Crystal, Symmetry, System, Functional, Theoretical bandgap [eV]
Te3Se, Im-3m, -, r²SCAN, 0.0
PbSnI2Br2, -, atomically thin sheet, HSEsol, 2.7